Simulation summary

Crystal & Symmetry & System & Functional & Result \\
\hline
TaTi2Al6 & C222 & - & SCAN & calculated electronic band gap 0.00 eV \\
NbMoS4 & - & sheet & MS2 & near-Fermi-level density of states (DOS, window half-width ≈ 0.2 eV) 0.433 states/eV per atom \\
Sn$_3$SiS$_2$Se$_6$ & No. 164 & - & DFT-HSE06 & calculated electronic band gap 0.99 eV \\
WCS & No. 12 & at p = 7.5 GPa & DFT-r2SCAN & near-Fermi-level density of states (DOS, window half-width ≈ 0.2 eV) 0.357 states/eV per atom \\